Simulation summary

Crystal & Symmetry & Functional & Result \\
\hline
Rb$_{3}$TeF & Pm$\bar{3}$m, cubic & r2SCAN+SOC & valence split off energy 0.69 eV; valence spin splitting 0.00 meV; valence spin splitting coefficient α 0.00 eV Å; conduction spin splitting 0.00 meV; conduction spin splitting coefficient α 0.00 eV Å \\
In$_{2}$CuPS$_{2}$ & I$\bar{4}$m2, tetragonal & r2SCAN+SOC & valence split off energy 0.059 eV; valence spin splitting 13 meV; valence spin splitting coefficient α 0.28 eV Å; conduction spin splitting 0.00 meV; conduction spin splitting coefficient α 0.17 eV Å \\
Li2TlGaSe4 & I-4 & r2SCAN+SOC & valence split off energy 0.39 eV; valence spin splitting 0.00 meV; conduction spin splitting 0.00 meV; conduction spin splitting coefficient α 0.07 eV Å \\
MgHg2Se2S & Cmc21 & r2SCAN+SOC & valence split off energy 0.20 eV; valence spin splitting 0.00 meV; valence spin splitting coefficient α 0.17 eV Å; conduction spin splitting 0.00 meV; conduction spin splitting coefficient α 0.09 eV Å \\